Computed values

We ran DFT-LDA on the (110) tetragonal ordered Sr1.5Ca0.5Zn surface in No. 99 (5.4 Å film) and found that its electronic density of states near the Fermi level (within about 0.2 eV) is 0.883 states/eV per atom.

When a (010) slab of NiPt5 (about 12 Å thick, with Cu for the outermost Pt) is calculated with vdW-DF2 (remark: doubtful), the electronic density of states near the Fermi level (within about 0.2 eV) is 1.252 states/eV per atom.

When YScPt2 in Fm-3m is calculated with DFT-LDA, the electronic density of states near the Fermi level (within about 0.2 eV) is 0.635 states/eV per atom and the avg. Fermi velocity vF is 6.525 10⁵ m/s.

When the (11-20) surface of Pd2AsTe in P-6m2 (6.0 Å film) is calculated with r2SCAN+SOC, the electronic density of states near the Fermi level (within about 0.2 eV) is 0.451 states/eV per atom.

We ran GGA-PBEsol on monoclinic AuFePd3 in No. 15 and found that its electronic density of states near the Fermi level (within about 0.2 eV) is 0.722 states/eV per atom, its spin polarization around the Fermi energy is -57.72 %, its GH is 61.33 GPa, its isotropic Young's modulus in the Voigt–Reuss–Hill (VRH) scheme is 166.4 GPa, its highest spin magnetic moment among all atomic sites is 3.268 μ_B and its Hill-averaged Poisson ratio is 0.357.

We ran GGA-PBEsol on Ru4Ir4Ni in I4/mmm and found that its electronic density of states near the Fermi level (within about 0.2 eV) is 0.866 states/eV per atom, its GH is 212.8 GPa, its isotropic Young's modulus in the Voigt–Reuss–Hill (VRH) scheme is 530.1 GPa, its elastic stiffness coefficient c11 is 656.2 GPa, its elastic stiffness coefficient c12 is 162.8 GPa and its elastic stiffness coefficient c13 is 230.5 GPa.

When the (0001) rhombohedral Ni3S2 surface (7.0 Å film) is calculated with r2SCAN+rVV10, the electronic density of states near the Fermi level (within about 0.2 eV) is 0.994 states/eV per atom.

When the (110) tetragonal GaSc3Zn2 surface in No. 123 (4.7 Å film) is calculated with r2SCAN+SOC, the electronic density of states near the Fermi level (within about 0.2 eV) is 1.198 states/eV per atom.

When orthorhombic Ba2Bi2Sn in No. 71 is calculated with r2SCAN+D3(BJ), the electronic density of states near the Fermi level (within about 0.2 eV) is 0.438 states/eV per atom.

We ran optB88-vdW on the (11-20) rhombohedral AlNZr2 surface in No. 166 (8.0 Å film) and found that its electronic density of states near the Fermi level (within about 0.2 eV) is 0.559 states/eV per atom.

When trigonal In2Te in No. 164 is calculated with DFT-LDA, the electronic density of states near the Fermi level (within about 0.2 eV) is 0.350 states/eV per atom and the avg. Fermi velocity vF is 8.924 10⁵ m/s.

We ran HSE06+D3(BJ) on tetragonal NbSeTi in No. 129 and found that its electronic density of states near the Fermi level (within about 0.2 eV) is 0.434 states/eV per atom.

We ran HSE on a (111) film of Pd6Zn2B (about 9 Å thick (on the ordered crystal's own axes), with Ni for the outermost Pd) (remark: doubtful) and found that its electronic density of states near the Fermi level (within about 0.2 eV) is 0.209 states/eV per atom.

When the (110) tetragonal Hf4RuZn3 surface in No. 123 (6.9 Å film) is calculated with HSE, the electronic density of states near the Fermi level (within about 0.2 eV) is 0.751 states/eV per atom.

When the (100) tetragonal Ir2La2P3Pt2 surface in No. 119 (6.1 Å film) is calculated with HISS, the electronic density of states near the Fermi level (within about 0.2 eV) is 0.469 states/eV per atom.

When a (100) slab of Co2Ni5Pd2 (about 10 Å thick (on the ordered crystal's own axes)) is calculated with HSE, the electronic density of states near the Fermi level (within about 0.2 eV) is 0.238 states/eV per atom, the spin polarization around the Fermi energy is -14.04 % and the highest spin magnetic moment among all atomic sites is 2.506 μ_B.

We ran rev-vdW-DF2 on Bi2Te3-type In2Te3 in No. 166 and found that its electronic density of states near the Fermi level (within about 0.2 eV) is 0.303 states/eV per atom.

When the (001) orthorhombic AgSeY2 surface in No. 63 (8.3 Å film) is calculated with r²SCAN, the electronic density of states near the Fermi level (within about 0.2 eV) is 0.667 states/eV per atom.

We ran vdW-DF3-opt2 on YScAg4 in P4/mmm and found that its electronic density of states near the Fermi level (within about 0.2 eV) is 0.453 states/eV per atom.

When tetragonal CeOsSi3 in No. 107 is calculated with mBEEF, the electronic density of states near the Fermi level (within about 0.2 eV) is 0.681 states/eV per atom.

We ran DFT-LDA on a sheet of WReTe4 in P-1 (1 layer) and found that its electronic density of states near the Fermi level (within about 0.2 eV) is 0.329 states/eV per atom.

When the (11-20) surface of Zr3N2 in R3m (9.6 Å film) is calculated with GGA-PBEsol, the electronic density of states near the Fermi level (within about 0.2 eV) is 0.791 states/eV per atom.

We ran r²SCAN on a (001) slab of Cu4MgP2 (about 9 Å thick (on the ordered crystal's own axes)) and found that its electronic density of states near the Fermi level (within about 0.2 eV) is 0.158 states/eV per atom.

We ran GGA-PBEsol on the (10-11) hexagonal FeMn3 surface in No. 194 (11.5 Å film) and found that its electronic density of states near the Fermi level (within about 0.2 eV) is 1.363 states/eV per atom.

We ran r²SCAN on the (001) β-BFe surface in No. 62 (7.9 Å film) and found that its electronic density of states near the Fermi level (within about 0.2 eV) is 0.446 states/eV per atom, its spin polarization around the Fermi energy is -37.03 % and its highest spin magnetic moment among all atomic sites is 2.488 μ_B.

When the (110) surface of TiNi4 in I4/m (4.0 Å film) is calculated with DFT-LDA (remark: doubtful: the average over energy may be far from the value at the Fermi level itself, and can even change the other way), the electronic density of states near the Fermi level (within about 0.2 eV) is 1.460 states/eV per atom.

We ran GGA-PBEsol on the (10-10) trigonal Hf6In2N surface in No. 164 (10.8 Å film) and found that its electronic density of states near the Fermi level (within about 0.2 eV) is 1.093 states/eV per atom.

When the (11-20) trigonal Al3CoNiRh surface in No. 156 (8.2 Å film) is calculated with DFT-LDA, the electronic density of states near the Fermi level (within about 0.2 eV) is 0.436 states/eV per atom and the highest spin magnetic moment among all atomic sites is 0.000 μ_B.

We ran GGA-PBEsol on a (110) slab of AlCr4 (about 9 Å thick ({310} on the underlying cubic axes)) and found that its electronic density of states near the Fermi level (within about 0.2 eV) is 0.740 states/eV per atom.

When the (100) tetragonal Al2Au2Y surface in No. 139 (4.1 Å film) is calculated with GGA-PBEsol, the electronic density of states near the Fermi level (within about 0.2 eV) is 1.205 states/eV per atom.

We ran DFT-LDA on the (100) tetragonal LaP2PdRh surface in No. 129 (8.4 Å film) and found that its electronic density of states near the Fermi level (within about 0.2 eV) is 0.603 states/eV per atom.

When the (101) tetragonal Fe4Hf5Ta surface in No. 123 (9.2 Å film) is calculated with SOGGA, the electronic density of states near the Fermi level (within about 0.2 eV) is 0.818 states/eV per atom.